PBE run on Sb3As in R-3m, +3% biaxial strain in the (0001) plane (remark: without LO-TO splitting) finished: highest zone-center phonon frequency = 165 cm⁻¹
HSE06@PBE run on orthorhombic Ge1 Hf2 O6 in C222 finished: computed band gap = 6.1 eV
PBE run on Zr2AlN MAX phase, -1% biaxial strain in the (0001) plane finished: volume = 16 Å³ per atom
PBE+U run on In2CrF5 in Cmcm finished: net magnetic moment = 0.0 μB per atom